First-principles data

crystal, space group, case, method, remark, result, experimental value
Sc2YLuO6, "P4/mmm, no. 123", -, HSE06, -, computed band gap 3.87 eV, -
SiCO4, "Cmmm, no. 65", at 1 GPa, optB88-vdW, -, computed band gap 2.16 eV, -
Cu2FI, "P3m1, no. 156", -, SevenNet-0 (machine-learned potential), doubtful: it relaxed to a cell whose proportions differ from the given one's by over 8%; without LO-TO splitting, highest phonon wavenumber at q = 0 (without LO–TO splitting) 317 cm⁻¹, -
ordered K0.5Na0.5Ta0.5Nb0.5O3, "Pmmm, no. 47", -, HSE06@PBE, -, computed smallest direct gap 3.755 eV, -
CuAu3, "Pm-3m, no. 221", +1% uniaxial strain along [001], r2SCAN, without LO-TO splitting, highest phonon wavenumber at q = 0 (without LO–TO splitting) 158 cm⁻¹, -
GeSi2O6, "C222, no. 21", -, r2SCAN, -, average volume per atom 14.5 Å3/atom, -
B2 ZrCu, -, -, PBE, -, average volume per atom 17.5 Å3/atom, -
Li8SiGeO8, Amm2, -, PBE, -, directional harmonic mean hole mass ⟨1/mh*⟩⁻¹ 2.774 m_0, -
orthorhombic SiS2, "Ibam, no. 72", -, PBE+D3(BJ), -, static relative permittivity 5.5, -
NaK2Cl3, "I4/mmm, no. 139", -1% biaxial strain in the (001) plane, HSE06@PBE, -, computed smallest direct gap 6.198 eV, -
Ag3PS4, "I-42m, no. 121", -, BLYP+D3(BJ), -, electron band mass 0.21 m_0, -
SrCu2O2, I41/amd, -1.6% biaxial strain in the (001) plane, PBE, -, relative change in the (001) interplanar spacing 1.168 %, -
ZrO2, "P42/nmc, no. 137", +1.2% biaxial strain in the (001) plane, GW (G₀W₀@PBE), -, computed band gap 5.26 eV, "unstrained ZrO2 (tetragonal, P42/nmc): band gap 5.8 eV"
RuMoN, "I-4m2, no. 119", at 8 GPa, r2SCAN, -, lattice parameter along the a axis 4.117 Å; cell parameter along the c axis 8.078 Å; ρ_calc 10.24 g/cc; ⟨dNN⟩ 2.052 Å; smallest first-neighbour distance of ruthenium 2.063 Å; first-shell Ru bond distance (max.) 2.157 Å, -
NbCrCSi, "R3m, no. 160", +2% biaxial strain in the (0001) plane, PBEsol, -, average volume per atom 12.5 Å3/atom, -
Sn3SiO8, R-3, -1% biaxial strain in the (0001) plane, optB88-vdW, -, directional harmonic mean hole mass ⟨1/mh*⟩⁻¹ 3.137 m_0; E_strained − E_unstrained 3.240 meV atom⁻¹; direction-averaged in-plane stress σip (positive for tension) -4.967 GPa, -